According to r2SCAN+rVV10, Cs5AgAs2 (space group R-3m, #166) has a nearest neighbours (Ag–As) of 2.52 Å, a nearest neighbours (Cs–As) of 3.65 Å, a nearest neighbours (Cs–Ag) of 3.67 Å and a nearest neighbours (Cs–Cs) of 3.85 Å.
According to DFT-r2SCAN, GdH3 (gadolinium(III) hydride) (space group P63/mmc, #194) has a nearest neighbours (H–H) of 2.10 Å and a nearest neighbours (Gd–H) of 2.15 Å.
At the DFT-r2SCAN level, Pd2HfSb (space group P4/mmm, #123) shows a nearest neighbours (Pd–Pd) of 2.71 Å, a nearest neighbours (Pd–Hf) of 2.86 Å and a nearest neighbours (Hf–Sb) of 2.95 Å.
According to DFT-r2SCAN, Zr3SnS (space group Pnma) has a nearest neighbours (Zr–S) of 2.51 Å and a nearest neighbours (Zr–Sn) of 3.00 Å.
At the DFT-r2SCAN level, Mg2AgAl2 (space group C2/m, #12) shows a nearest neighbours (Ag–Al) of 2.62 Å and a nearest neighbours (Mg–Ag) of 2.83 Å.
According to DFT-r2SCAN, Er3Ni7B2 (space group P63/mmc, #194) has a nearest neighbours (Ni–B) of 2.03 Å, a nearest neighbours (Ni–Ni) of 2.49 Å and a nearest neighbours (Er–Ni) of 2.88 Å.
According to DFT-r2SCAN, PuRu2SiC (space group Cmcm) has a nearest neighbours (Ru–C) of 1.88 Å, a nearest neighbours (Ru–Si) of 2.46 Å and a nearest neighbours (Pu–C) of 2.68 Å.
According to DFT-r2SCAN, Gd5AgS8 (space group I-4, #82) has a nearest neighbours (Gd–S) of 2.75 Å and a nearest neighbours (Ag–S) of 2.78 Å.